Simulation summary

the reaction cyclo[CH2CHCHCHCHCH]* → C6H6* + H* on Si/Ti-terminated Ti5Si3(0001) by rev-vdW-DF2 (remark: this method missed its lab check; the program warned about an electronic state) -> forward activation barrier from the adsorbed reactant 0.62 eV
amorphous ternary oxide containing indium and gallium in a mole ratio of 1 to 2, O atom (neighbours Ga at 1.87 Å (which has 4 O), In at 2.08 Å (5 O), In at 2.11 Å (5 O)), no defects, quench #8 by LAK ΔSCF on r²SCAN geometries (remark: not checked against measurements; a learned potential made the glass) -> O 1s core-level shift (CLS) from the mean O binding energy in the pristine film -0.17 eV
Pd(111) (clean surface), surface Pd atom (bonded to 9 Pd, and to N of the adsorbate; 0.1 Å above the adsorbate-free surface's top heavy atom) beside intact adsorbed pyridine, coverage 0.95 × 10¹⁴ cm⁻² by PBEsol ΔSCF on r²SCAN+rVV10 geometries (remark: its lab check passed, but had no case like this) -> Pd 3d5/2 binding energy (referenced to the Fermi level, calibrated to one measured line) 335.22 eV, ΔE_B(Pd 3d5/2) relative to the substrate line 0.13 eV
unmodified tantalum (110), ordered monolayer of the thiol C11H24S (R-SH → RS* + ½ H2, R = undecyl), 4.35 molecules per square nanometre, with 1 in the computational cell by r²SCAN+rVV10 on rev-vdW-DF2 geometries (remark: not checked against measurements) -> grafting energy per molecule from the vapour onto the ungrafted surface (favourable when negative) -3.89 eV, φ (uncoated substrate) 5.01 eV
antipolar orthorhombic (Pbca) HfO2 with La on 6.25% of the cation sites, compensating vacancies on 1.56% of the O sites and uncompensated vacancies on 1.56% of the O sites, stress-free, one quasi-random Hf30La2O62 cell by r²SCAN+rVV10 -> effective coordination number of La 6.1, mean bond length around La 2.410 Å, effective coordination number of Hf 6.7, mean bond length around Hf 2.132 Å, effective coordination number of O 3.4, mean bond length around O 2.135 Å
the reaction MoCl5* + H* → MoCl4* + HCl* on Si-terminated Mo3Si(110) precovered with 14.8 H per nm², 1.35 nm² cell by harmonic transition-state theory on RPBE//rev-vdW-DF2 (remark: the layer rearranges into a higher form than its reference, and a lower one may exist; only an estimate, as no saddle converged; may be too fast, as any rise to the separated fragments isn't counted) -> log10 k_fwd (s⁻¹ per site, unit coverages) at 200 °C 1.3, log10 k_fwd (s⁻¹ per site, unit coverages) at 300 °C 3.6, log10 k_fwd (s⁻¹ per site, unit coverages) at 400 °C 5.2
sphalerite (ZnS), Ti(i) by HSE (remark: a lower state may be missing; this method missed its lab check on levels) -> no-phonon line energy for hole trapping by the defect in charge state +1 1.96 eV, Franck–Condon shift for hole capture at charge +1 0.31 eV, mean energy of the phonons coupled to hole capture by a centre of charge +1 35 meV, Huang–Rhys factor (lower bound) for hole capture in the +1 charge state 8.9, classical activation barrier to radiationless hole capture at a centre of charge +1 2.17 eV, E_em (radiative h⁺ capture, initial charge +1) 1.65 eV
amorphous ternary oxide containing indium and zinc in a mole ratio of 1 to 5, O atom (bonded to 4 Zn; 3.16 Å from the defect) at an O vacancy (charge 0; the missing O was bonded to 4 Zn; nearest metals Zn at 1.6 Å, Zn at 1.7 Å, Zn at 1.8 Å, Zn at 2.0 Å and Zn at 3.4 Å) by LAK on r²SCAN geometries (remark: such values missed their lab check; a learned potential made the glass) -> electric quadrupole coupling constant C_Q of the O-17 nucleus 1.49 MHz
(110) superlattice composed of the perovskites SrTiO3 and SrHfO3, 1/3 stacking of cation planes, fully relaxed cell, P21 symmetry, pseudocubic setting a ≤ b by GGA-PBEsol (remark: the same calculation in PBEsol on the r2SCAN+rVV10 structure missed its lab check) -> optical relative permittivity parallel to a 4.75, high-frequency relative permittivity ε_∞ in the b direction 4.75, ε^∞_cc 4.60
non-crystalline In–Ga–Zn oxide with [In]:[Ga]:[Zn] = 5:1:3, O atom (neighbours Ga at 1.82 Å (which has 4 O), Zn at 1.99 Å (4 O), In at 2.10 Å (5 O); 2.57 Å from the defect) at an O vacancy (charge +2; the missing O was bonded to 2 In and 1 Ga; nearest metals In at 1.4 Å, In at 2.5 Å, Zn at 2.9 Å, Ga at 3.0 Å and Zn at 3.3 Å), broadened by 1 eV, energy scale aligned to the experimental peak of ZnO by r²SCAN with half a core hole (remark: such values missed their lab check; a learned potential made the glass; includes a lasting rearrangement of the glass) -> photon energy at which the O K-edge absorption cross section first reaches 0.25 Mb 531.56 eV, O K-edge absorption centroid position in the 528–548 eV window 538.78 eV, energy of the 1st of 4 peaks in the oxygen K-edge X-ray absorption spectrum 534.5 eV, O K-edge NEXAFS peak energy (2nd peak out of 4) 537.4 eV, O K-edge XAS peak energy E_peak (3rd of 4) 540.9 eV, energy of the 4th of 4 peaks in the oxygen K-edge X-ray absorption spectrum 546.6 eV
Si2H6 on Ru(0001) with 11.8 preadsorbed F atoms per nm², 1.02 nm² surface supercell by optB88-vdW//rev-vdW-DF2 (remark: the same calculation in rev-vdW-DF2 missed its lab check on clean surfaces; it may split as it lands) -> binding energy to the surface (negative if bound) -1.32 eV
AlN in the flat-layer P6_3/mmc-type hexagonal structure (planarity imposed), with Ca on 8.33% and Zr on 8.33% of cation sites, pinned to the wurtzite polymorph's (0001) surface mesh, biaxial in-plane strain of +3%, cation disorder from a single Al40Ca4Zr4N48 SQS by HSE06 on r²SCAN+rVV10 geometries (remark: not checked against measurements) -> ΔE relative to the wurtzite film 179.2 meV per formula unit
polar Pca2₁ ZrO2 containing Eu on 12.5% of cation sites together with compensating O-site vacancies on 3.12% of O sites, fully relaxed, single Zr28Eu4O62 SQS by r²SCAN+rVV10 (remark: not checked against measurements; a more distorted form of the stress-free polar phase is lower; 4f levels left out) -> calculated energy gap (counting any defect levels) 3.9 eV
O vacancy near the Si(001)/SiO2 boundary (model no. 2), 1.4 Å into the Si from interface 1, total charge 0, reaction: Si-Si + HCl → Si-Cl + H-Si by r²SCAN+rVV10 + transition-state theory with a kT/h prefactor (remark: one path at one site in one model; may include a change elsewhere in the stack; not checked against measurements) -> log₁₀ of the forward reaction rate (s⁻¹) including zero-point energy at 125 °C -2.3, log₁₀ of the forward reaction rate (s⁻¹) including zero-point energy at 400 °C 4.1, log10 of the ZPE-corrected reverse rate constant in s⁻¹ at 125 °C -2.7, log10 of the ZPE-corrected reverse rate constant in s⁻¹ at 400 °C 3.9
thermal ALD of MoSi2 on Mo/Si-terminated tetragonal MoSi2(110) from MoF5, then SiH3Cl, doses: 10 Pa for 2 s then 100 Pa for 10 s, with 5 s purges by a mean-field microkinetic model on RPBE//rev-vdW-DF2 (worse than guessing on published processes) (remark: this model missed its lab check; growth from the precursor alone may be false; some by-products' volatility is assumed; the window has gaps; a dose's limit may be the assumed depth at some temperatures) -> T_min of the ALD window (scan range 50–400 °C) 125 °C, ALD window upper limit (scan range 50–400 °C) 400 °C
N_O near the a-Al2O3/a-InGaZn4O7 interface, 4-coordinated site (all Zn) in amorphous InGaZn4O7, 2.2 Å away from interface 1 by TASK (remark: one site in one model; includes a wider rearrangement of the stack; not converged with the cell's size; the same calculation in HSE06 missed its lab check) -> effective electron correlation energy, U_eff, of the defect in charge state +4 -0.61 eV, effective electron correlation energy, U_eff, of the defect in charge state +3 1.15 eV, effective electron correlation energy, U_eff, of the defect in charge state +2 -0.65 eV, effective electron correlation energy, U_eff, of the defect in charge state +1 -0.09 eV